Simulation summary

SrHfCu10 in P6/mmm, under biaxial strain of -1.5% in the (10-10) plane
functional: PBEsol
remark: doubtful
εzz (z normal to the (10-10) plane): 1.452 %

ordered In1.5Ga0.5O3 in R32, under biaxial strain of +0.75% in the (10-10) plane
functional: PBEsol
εzz (z normal to the (10-10) plane): -0.662 %

ordered Mg0.25Zn0.75O in P3m1, under biaxial strain of -0.75% in the (10-10) plane
functional: PBE
εzz (z normal to the (10-10) plane): 0.786 %

Ti2NbTa2C5 in R3m, under biaxial strain of +1% in the (10-10) plane
functional: PBE
εzz (z normal to the (10-10) plane): -0.534 %

Zr4C3N in R-3m, under biaxial strain of -1.6% in the (10-10) plane
functional: PBE
εzz (z normal to the (10-10) plane): 0.833 %

Ta4MoC5 in R-3m, -1.5% biaxial strain in the (10-10) plane
functional: PBEsol
εzz (z normal to the (10-10) plane): 1.040 %

AgCu2Au in P3m1, under biaxial strain of -2.4% in the (10-10) plane
functional: PBEsol
remark: doubtful
εzz (z normal to the (10-10) plane): 3.090 %

In2Ga3PSb4 in R3m, under biaxial strain of -1% in the (10-10) plane
functional: PBE
εzz (z normal to the (10-10) plane): 0.741 %

TaW3C2 in P63/mmc, -0.75% biaxial strain in the (10-10) plane
functional: PBEsol
εzz (z normal to the (10-10) plane): 0.799 %

CoAuIn4 in R-3m, +2.4% biaxial strain in the (10-10) plane
functional: PBE
εzz (z normal to the (10-10) plane): -2.204 %

Ti3Nb2N5 in R-3m, under biaxial strain of -1.2% in the (10-10) plane
functional: PBE
εzz (z normal to the (10-10) plane): 0.932 %

NaBiO2 in R-3m, under biaxial strain of +1.5% in the (10-10) plane
functional: PBE
εzz (z normal to the (10-10) plane): -0.875 %